* α-cristobalite SiO2(101) with 4.9 single silanols per nm², band of the symmetric N-H stretch of NH2 bonded to Hf (one mode per cell) at the reacting site after the step O-HfBr3* + NH3 → O-HfBr2(NH2)* + HBr (earlier: HfBr4 binds at O-H and loses Br as HBr), 1.6 nm² cell: r²SCAN+rVV10 (remark: not checked against measurements; the product may have lower forms) IR intensity per cell with the field normal to the surface 0.9 km/mol